DFT results

At the r²SCAN ΔSCF level, a Ga atom (with a share of the trapped electrons; neighbours O at 1.94, 1.94 and 1.96 Å; nearest metal Zn at 2.44 Å; 1.39 Å from the defect) at an O vacancy (charge 0; the missing O was bonded to 1 Ga and 2 Zn; nearest metals Ga at 1.4 Å, Zn at 1.8 Å, Zn at 1.9 Å, Ga at 2.9 Å and Ga at 3.0 Å) in amorphous InGaZnO4 (cooled at 3 K/ps) (remark: not checked against measurements; a learned potential made the glass) shows a gallium 2p core-level binding energy minus its mean value in the film without defects of -0.59 eV.